Calculated properties

Within PBE+D3, InAlPSb (P3m1, trigonal) (remark: doubtful) is found to have a N(E) within ~0.2 eV of EF of 0.076 states/eV per atom.
Within r²SCAN, the (010) surface of HfZrSi2 (Pmc21) (5.2 Å film) is found to have a N(E) within ~0.2 eV of EF of 0.921 states/eV per atom.
the Pt₂Si₃ (0001) surface (P6₃/mmc, hexagonal) (6.1 Å film) was studied in LDA (remark: doubtful), where its N(E) within ~0.2 eV of EF equals 0.368 states/eV per atom.
Within WC, MgSnN₂ (P6̄m2, hexagonal) (remark: doubtful) is found to have a N(E) within ~0.2 eV of EF of 0.057 states/eV per atom.
Within optB88-vdW, the TaNi₃ (100) surface (Pmmn, orthorhombic) (4.2 Å film) (remark: doubtful) is found to have a N(E) within ~0.2 eV of EF of 0.741 states/eV per atom.
Within GGA-PBEsol, the TiAg₃ (111) surface (Pm3̄m, cubic) (9.4 Å film) is found to have a N(E) within ~0.2 eV of EF of 1.167 states/eV per atom, a spin polarization P close to the Fermi level of 57.01 % and a largest local magnetic moment (spin contribution) of 1.371 Bohr magnetons.
Within LDA, a (001)-oriented slab of NiO (about 10 Å thick, with Cu for the outermost Ni) is found to have a N(E) within ~0.2 eV of EF of 0.736 states/eV per atom, a spin polarization P close to the Fermi level of -4.27 % and a largest local magnetic moment (spin contribution) of 0.344 Bohr magnetons.
the Ta₃CN₂ (010) surface (Amm2, orthorhombic) (18.5 Å film) was studied in LDA, where its N(E) within ~0.2 eV of EF equals 0.353 states/eV per atom.
A 2D sheet of CdGeSe₃ (R3m, rhombohedral) (3 layers) was studied in r²SCAN, where its N(E) within ~0.2 eV of EF equals 0.550 states/eV per atom.
Within r²SCAN, HfMoN2 (P-6m2) is found to have a N(E) within ~0.2 eV of EF of 0.549 states/eV per atom and an average Fermi velocity of 2.650 10⁵ m/s.
Within GGA-PBEsol, the NiAs-type VP (101̄0) surface (8.0 Å film) is found to have a N(E) within ~0.2 eV of EF of 0.907 states/eV per atom.
the Ru₃Rh (001) surface (Cmcm, orthorhombic) (6.5 Å film) was studied in GGA-PBEsol, where its N(E) within ~0.2 eV of EF equals 1.269 states/eV per atom.
The (010) surface of WMo4 (Fmmm) (6.6 Å film) was studied in LDA, where its N(E) within ~0.2 eV of EF equals 0.898 states/eV per atom.
AuCuSb₂ (P3̄m1, trigonal) was studied in GGA-PBEsol, where its N(E) within ~0.2 eV of EF equals 0.423 states/eV per atom and its average Fermi velocity equals 8.125 10⁵ m/s.
The (001) surface of HfTiSi4 (C2/m) (14.5 Å film) was studied in GGA-PBE, where its N(E) within ~0.2 eV of EF equals 0.242 states/eV per atom.
the fluorite-type CoSi₂ (110) surface (Fm3̄m, cubic) (9.4 Å film) was studied in RPBE, where its N(E) within ~0.2 eV of EF equals 0.558 states/eV per atom.
Within GGA-PBE, the Ni₂GeSi (010) surface (P2₁/m, monoclinic) (6.8 Å film) is found to have a N(E) within ~0.2 eV of EF of 0.449 states/eV per atom.
A (110)-oriented slab of RuRhAl₂ (about 10 Å thick) was studied in GGA-PBEsol, where its N(E) within ~0.2 eV of EF equals 0.600 states/eV per atom.
Within GGA-PBEsol, the Pd₂Ga (001) surface (Pnma, orthorhombic) (15.6 Å film) is found to have a N(E) within ~0.2 eV of EF of 0.396 states/eV per atom.
Within WC, the (001) surface of Ni3In2Sb2 (C2/m) (10.3 Å film) is found to have a N(E) within ~0.2 eV of EF of 0.647 states/eV per atom.
Within GGA-PBEsol, TaNbC₂ (P6̄m2, hexagonal) is found to have a N(E) within ~0.2 eV of EF of 0.426 states/eV per atom and an average Fermi velocity of 6.317 10⁵ m/s.
the HfCoNiSi₂ (100) surface (I4̄m2, tetragonal) (7.5 Å film) was studied in vdW-DF-cx, where its N(E) within ~0.2 eV of EF equals 0.788 states/eV per atom.
Within r²SCAN, the TiMoGe₂Si₂ (100) surface (C2, monoclinic) (4.2 Å film) is found to have a N(E) within ~0.2 eV of EF of 0.440 states/eV per atom.
The (110) surface of TaNbGa6 (Cmme) (6.9 Å film) was studied in GGA-PBE, where its N(E) within ~0.2 eV of EF equals 0.583 states/eV per atom.